First-principles data

| Formula | Space group | Theory | Mean bond length between the Te site and its 4 nearest neighbours [Å] |
|---|---|---|---|
| LiTeO₃F | C2/m, #12 | r2SCAN+D3(BJ) | 1.817 |